Calculated properties

Hf3Zn3N in Fd-3m, No. 227, Pb substitutional on Hf (Pb_Hf), 1 of 12 replaced | PET-OMAD-S (machine-learned potential) | energy of substitution 3.06 eV
Rb2GeClBr3 in Immm, neutral Br vacancy (6-fold site), 35-atom cell | HSE06 | cell spin magnetic moment 1 μ_B | largest on-site spin moment 0.145 μ_B
HfZr2Se3Te3 in P3m1, No. 156, neutral Te vacancy (V_Te) (site 2 of 3), 36-site supercell, all Δμ = 0 relative to the elemental phases | HSE06+D3(BJ) (remark: doubtful: it includes the strain energy of another functional's geometry) | defect formation enthalpy ΔH_f 3.66 eV
In3AlAs4 in Pm | r²SCAN | cell parameter a 8.525 Å | b-axis length 4.258 Å | lattice constant c 11.89 Å
Mg3Ge2 in P4_32_12, No. 96, Ga substitutional on Ge (Ga_Ge), 1 of 16 replaced | LDA | D(E) averaged from about 0.4 eV below to about 0.4 eV above E_F 0.293 states/eV per atom
Cu3AsS4 in P-43m | PBEsol | D(E) averaged from about 0.4 eV below to about 0.4 eV above E_F 0.392 states/eV per atom
Pt5TlAs in P4/mmm, No. 123, neutral As vacancy (V_As), 28-site supercell, all Δμ = 0 relative to the elemental phases | r²SCAN | defect formation enthalpy ΔH_f 3.04 eV
Cu5Ge in C2/m, No. 12 | SG4 | D(E) averaged from about 0.2 eV below to about 0.2 eV above E_F 0.300 states/eV per atom
Nb6SnS8 in P-3 | PBEsol+DMFT | highest long-lived on-site d-electron moment in the paramagnetic (PM) phase 0.000 μ_B | maximum short-time (τ = 0) d-shell moment 1.648 μ_B
FeCo2InN in P2/m, Al substituting for Co, 1 in 12 | r²SCAN | D(E) averaged from about 0.4 eV below to about 0.4 eV above E_F 0.455 states/eV per atom | spin polarisation near the Fermi level -45.75 % | cell spin magnetic moment 24.06 μ_B | largest on-site spin moment 2.317 μ_B
BaCo2N2 in I4/mcm, No. 140 | r²SCAN | cell parameter a 6.025 Å | lattice constant c 9.018 Å
ordered Ba0.75Ca0.25Te in P2/c, No. 13 | PBEsol | shear modulus (VRH average) 18.77 GPa | Hill-averaged Young's modulus 47.50 GPa | polycrystalline Poisson's ratio ν (Hill average) 0.265
YGa6 in P4/nbm, No. 125, (101) surface plane, 4.6 Å thick film | PET-OMAD-S (machine-learned potential) | E_surf 0.87 J m⁻²
PbCdBr2I2 in C2/m, sheet, 1 layer | HSE06+D3(BJ) (remark: doubtful) | harmonic mean of the directional hole effective masses 0.805 m_e
IrNi4, (100)-cut slab, around 8 Å thick, {310} surface in the parent cubic setting, substitutional Cu on the outermost Ni sites | PBEsol | E_vac − E_F 4.91 eV
Mg2ZnO3 in Ama2, No. 40, (010) surface plane, 4.0 Å thick film | HSE06 | EA 2.89 eV
Ni3Au3InSn5 in P3m1, No. 156, neutral Ni vacancy (V_Ni) (site 2 of 3), 36-atom host supercell | PBEsol | D(E) averaged from about 0.4 eV below to about 0.4 eV above E_F 0.448 states/eV per atom
GaSn2Sb in I-42d, No. 122 | MACE-MPA-0 (machine-learned potential) | bulk modulus B_0 43 GPa
VPd2Ag in P4/mmm, (110) surface, 3.9 Å film | HSE06 | theoretical band gap E_g 0.00 eV
La2AlSi in Pmc2_1, No. 26 | PBEsol | D(E) averaged from about 0.4 eV below to about 0.4 eV above E_F 0.914 states/eV per atom
Cu3Sn in P6_3/mmc, No. 194, (11-20) surface plane, 5.5 Å thick film | PET-OMat-S (machine-learned potential) | E_surf 0.87 J m⁻²
La2Sc2Sb2P in I4/mmm | PBEsol | bulk modulus B_0 68 GPa
NaHgSe in C2/m, No. 12, (010) surface plane, 13.4 Å thick film | HSE06 | E_surf 0.19 J m⁻²
ZrTa3Ga2 in Fmm2, No. 42, (110) surface plane, 4.5 Å thick film | PBEsol | theoretical band gap E_g 0.00 eV
LaAg2CdIn in P4/mmm | MACE-MPA-0 (machine-learned potential) (remark: doubtful: it relaxed to a cell whose proportions differ from the given one's by over 8%) | volume 25.2 Å^3/atom
YSc2RhAl3Si2 in Amm2, No. 38, neutral Rh vacancy (V_Rh), 36-atom host supercell | HISS | D(E) averaged from about 0.4 eV below to about 0.4 eV above E_F 0.289 states/eV per atom
La9In3O2 in P-3m1, No. 164 | r2SCAN+rVV10 | D(E) averaged from about 0.4 eV below to about 0.4 eV above E_F 0.867 states/eV per atom
Hf8Sn in I4/mmm, No. 139 | r2SCAN+SOC | D(E) averaged from about 0.2 eV below to about 0.2 eV above E_F 0.936 states/eV per atom
RuPdAs in F-43m, (110) surface, 12.1 Å film | HSEsol+SOC | theoretical band gap E_g 0.00 eV
Y4InSnC2 in P-6m2, No. 187, (11-20) surface plane, 7.1 Å thick film | HSE06 (remark: doubtful) | D(E) averaged from about 0.2 eV below to about 0.2 eV above E_F 0.488 states/eV per atom
RbAuC2 in P4/mmm, No. 123, (110) surface plane, 9.5 Å thick film | LDA (remark: doubtful: it includes the strain energy of another functional's geometry) | E_surf 0.27 J m⁻²
Mg2ZnCdS4 in Cm | HSE06 | mass per unit volume 3.252 g/cm^3 | mean nearest-neighbour (NN) spacing 2.407 Å | cell parameter a 13.01 Å | b-axis length 8.013 Å | lattice constant c 9.516 Å | angle between the a and c axes of the conventional cell 133.1 °